{"formula": "(111) surface of silicon with one Cl atop every top-layer Si atom", "case": "etch step F2(g) → F (on its neighbour Si) + F (on the site's own Si), with the surface's Si-Si and Si-Si (the named bond) parted, and Si-Cl formed (the first reaction of F2 near the Si-Si back bond of (*Si)2SiCl2; once the site has reacted with 1 Cl2), 1.15 nm^2 surface supercell", "xc": "rev-vdW-DF2//r2SCAN+rVV10", "remark": "not checked against measurements; an adsorbed atom starts beneath the surface; includes the strain of a crowded layer", "pre-reaction adsorption energy, negative for a bound state [eV]": -0.11, "reaction energy from the separated reactants to the product [eV]": -7.20}
{"formula": "hydrogen-terminated 4H-SiC(0001) with one Si-H bond per top-layer Si atom", "case": "etch step (*C)3Si• + NF3(g) → (*C)3SiF + NF2(g) (the dangling bond taking F from NF3), supercell cross-section 0.98 nm²", "xc": "HSE06-D3(BJ)//r2SCAN+rVV10 with a ωB97M-V cluster correction", "remark": "not checked against measurements; on the hexagonally stacked one of this polytype's two terraces", "pre-reaction adsorption energy (negative = favorable) [eV]": -0.11, "energy of reaction for infinitely separated reactants and products [eV]": -4.27, "final-state energy relative to the separated reactants (products still adsorbed) [eV]": -4.37, "desorption energy of the gas-phase product [eV]": 0.10}
{"formula": "α-cristobalite SiO2(101) with 4.9 single silanols per nm²", "case": "reaction O-Co(C5H5)* + N2H4 → O-Co(NHNH2)* + CpH (co-reactant's ligand exchange; following O-H* + CoCp2 → O-Co(C5H5)* + CpH; the grafted Co is bonded to one O and one OH of the surface), 1.63 nm² cell", "xc": "r2SCAN+rVV10", "remark": "not checked against measurements; its electronic state is in doubt; the reference surface isn't in its lowest form", "adsorption energy prior to reaction, negative for binding [eV]": -1.66, "E(separated products, best site found) − E(separated reactants) [eV]": 1.08, "reaction energy excluding product desorption (separated reactants to adsorbed products) [eV]": -0.76}
{"formula": "fluorinated monoclinic ZrO2(-111), with 18.0 F per nm²", "case": "ligand transfer F* + TiCl4 → Cl* + TiFCl3, which hands Cl to a top Zr atom (originally bonded to 5 F and 3 O; already with 1 Cl in place of as many F), 1.33 nm² cell", "xc": "ωB97M-V//r2SCAN+rVV10", "remark": "not checked against measurements; the starting surface has a lower form; the surface is metastable, as it has a lower form", "pre-reaction adsorption energy, negative for a bound state [eV]": -0.54, "E(adsorbed products) − E(separated reactants) [eV]": -0.37}